tetragonal (P42/nmc) HfO2 with Ca on 6.25% of the cation sites and compensating vacancies on 3.12% of the O sites, clamped to the polar phase's (001) plane at -2% biaxial strain, in its own lowest orientation, one quasi-random Hf30Ca2O62 cell by PBEsol (remark: not checked against measurements; the tetragonal cell is distorted, and is tetragonal only on average) => longest edge of the pseudocubic cell 5.141 Å